{"formula": "Hf0.5Zr0.5O2 with the monoclinic P21/c structure, Sr acceptors on 3.12% of the cation sublattice, O-site vacancies (1.56%) providing charge compensation", "case": "+3% biaxial strain relative to the polar phase's (001) plane, lowest-energy orientation for this phase, one Zr16Hf15SrO63 SQS cell", "xc": "r2SCAN+rVV10", "Z*(Sr), mean [e]": 2.66, "Z*(Hf), mean [e]": 5.15, "Z*(Zr), mean [e]": 5.21, "Z*(O), mean [e]": -2.59}
{"formula": "strontium-doped tetragonal HfO2 (space group P42/nmc) with Sr on 3.12% of its cation sites and compensating vacancies on 1.56% of its O sites", "case": "+3% biaxial strain relative to the polar phase's (111) plane, lowest-energy orientation for this phase, one Hf31SrO63 SQS cell", "xc": "r2SCAN+rVV10", "remark": "the tetragonal cell is distorted, and is tetragonal only on average", "Z*(Sr), mean [e]": 2.61, "Z*(Hf), mean [e]": 5.16, "Z*(O), mean [e]": -2.58}